DFT results

tetragonal ZrO₂ (P42/nmc) (+1% biaxial strain relative to the polar phase's (011) plane, lowest-energy orientation for this phase) was studied in GGA-PBEsol (remark: not checked against measurements), where its orientationally averaged ε_∞ equals 5.52.
Within r²SCAN, t-HfO₂ (space group P42/nmc) with 6.25% La on cation sites, 1.56% compensating V_O and 3.12% uncompensated V_O, each per O site (zero external stress, random alloy modelled by one Hf₃₀La₂O₆₁ SQS) (remark: not checked against measurements; the tetragonal cell is distorted, and is tetragonal only on average) is found to have an orientationally averaged ε_∞ of 5.03.
titanium-doped Hf₀.₅Zr₀.₅O₂, monoclinic P21/c polymorph, 9.38% cation-site doping (zero external stress, random alloy modelled by one Zr₁₅Hf₁₄Ti₃O₆₄ SQS) was studied in LDA (remark: not checked against measurements), where its orientationally averaged ε_∞ equals 5.35.
polar orthorhombic (Pca21) HfO2 with Si on 3.12% of the cation sites (stress-free, one quasi-random Hf31SiO64 cell) was studied in GGA-PBEsol (remark: not checked against measurements), where its orientationally averaged ε_∞ equals 5.09.
Within LDA, monoclinic (P21/c) Hf0.5Zr0.5O2 with Al on 3.12% of the cation sites, Ga on 3.12% of the cation sites and compensating vacancies on 1.56% of the O sites (stress-free, one quasi-random Hf15Zr15AlGaO63 cell) (remark: not checked against measurements) is found to have an orientationally averaged ε_∞ of 5.05.
Within LDA, Gd-doped tetragonal (P42/nmc) ZrO₂ with Gd on 6.25% of cation sites and compensating vacancies on 1.56% of O sites (epitaxially strained to the (001) plane of the polar phase at +3% biaxial strain, in its own lowest-energy orientation, single Zr₃₀Gd₂O₆₃ SQS) (remark: not checked against measurements; the tetragonal cell is distorted, and is tetragonal only on average) is found to have an orientationally averaged ε_∞ of 5.25.
t-ZrO₂ (space group P42/nmc) with 6.25% Ge on cation sites and 3.12% uncompensated V_O per O site (zero external stress, random alloy modelled by one Zr₃₀Ge₂O₆₂ SQS) was studied in LDA (remark: not checked against measurements), where its orientationally averaged ε_∞ equals 5.70.
Within HSE, vacancy-compensated Gd-doped ZrO₂ (monoclinic, P21/c) with 6.25% Gd on cation sites and 1.56% vacancies on O sites (zero external stress, random alloy modelled by one Zr₃₀Gd₂O₆₃ SQS) (remark: not checked against measurements) is found to have an orientationally averaged ε_∞ of 4.44.
vacancy-compensated Co-doped ZrO₂ (monoclinic, P21/c) with 3.12% Co on cation sites and 1.56% vacancies on O sites (zero external stress, random alloy modelled by one Zr₃₁CoO₆₃ SQS) was studied in GGA-PBEsol (remark: not checked against measurements), where its orientationally averaged ε_∞ equals 5.32.
Al-doped tetragonal (P42/nmc) Hf₀.₅Zr₀.₅O₂ with Al on 12.5% of cation sites and compensating vacancies on 3.12% of O sites (epitaxially strained to the (001) plane of the polar phase at 0% biaxial strain, in its own lowest-energy orientation, single Hf₁₄Zr₁₄Al₄O₆₂ SQS) was studied in GGA-PBEsol (remark: not checked against measurements; the tetragonal cell is distorted, and is tetragonal only on average), where its orientationally averaged ε_∞ equals 5.08.
Ce-doped tetragonal HfO₂ (P42/nmc) with 12.5% of the cation sites substituted (epitaxially strained to the (001) plane of the polar phase at 0% biaxial strain, in its own lowest-energy orientation, single Hf₂₈Ce₄O₆₄ SQS) was studied in LDA (remark: not checked against measurements; the tetragonal cell is distorted, and is tetragonal only on average), where its orientationally averaged ε_∞ equals 5.54.
Nd-doped tetragonal (P42/nmc) HfO₂ with Nd on 6.25% of cation sites and compensating vacancies on 1.56% of O sites (epitaxially strained to the (111) plane of the polar phase at -2% biaxial strain, in its own lowest-energy orientation, single Hf₃₀Nd₂O₆₃ SQS) was studied in LDA (remark: not checked against measurements; the tetragonal cell is distorted, and is tetragonal only on average), where its orientationally averaged ε_∞ equals 5.16.
Ba-doped tetragonal (P42/nmc) Hf₀.₅Zr₀.₅O₂ with Ba on 3.12% of cation sites and compensating vacancies on 1.56% of O sites (epitaxially strained to the (111) plane of the polar phase at 0% biaxial strain, in its own lowest-energy orientation, single Zr₁₆Hf₁₅BaO₆₃ SQS) was studied in GGA-PBEsol (remark: not checked against measurements; the tetragonal cell is distorted, and is tetragonal only on average), where its orientationally averaged ε_∞ equals 5.35.
Hf₀.₅Zr₀.₅O₂ in the tetragonal P42/nmc structure with Al replacing 12.5% of the cations and F replacing 6.25% of the anions (zero external stress, random alloy modelled by one Hf₁₄Zr₁₄Al₄O₆₀F₄ SQS) was studied in HSE (remark: not checked against measurements; the tetragonal cell is distorted, and is tetragonal only on average), where its orientationally averaged ε_∞ equals 4.26.
Within r2SCAN+rVV10, tetragonal Hf₀.₅Zr₀.₅O₂ (P42/nmc) (epitaxially strained to the (001) plane of the polar phase at 0% biaxial strain, in its own lowest-energy orientation, single Hf₁₆Zr₁₆O₆₄ SQS) (remark: not checked against measurements) is found to have an orientationally averaged ε_∞ of 4.91.
Within LDA, Cr-doped tetragonal (P42/nmc) HfO₂ with Cr on 6.25% of cation sites and compensating vacancies on 1.56% of O sites (zero external stress, random alloy modelled by one Hf₃₀Cr₂O₆₃ SQS) (remark: not checked against measurements; the tetragonal cell is distorted, and is tetragonal only on average) is found to have an orientationally averaged ε_∞ of 5.20.